a single Cu adatom on one layer of pseudomorphic Ru on Rh(111)
functional: transition-state theory on PBEsol
remark: not checked against measurements; the added element's arrangement is assumed
surface-diffusion hop rate per path, lowest-barrier direction, 25 °C: 1.8e+10 s⁻¹
surface-diffusion hop rate per path, lowest-barrier direction, 100 °C: 4.8e+10 s⁻¹

a single Pt adatom on Mo(110)
functional: transition-state theory on r²SCAN+rVV10
remark: this method missed its lab check on barriers
surface-diffusion hop rate per path, lowest-barrier direction, 25 °C: 140 s⁻¹
surface-diffusion hop rate per path, lowest-barrier direction, 100 °C: 13000 s⁻¹
surface-diffusion hop rate per path, lowest-barrier direction, 250 °C: 2.4e+06 s⁻¹
surface-diffusion hop rate per path, lowest-barrier direction, 400 °C: 4.3e+07 s⁻¹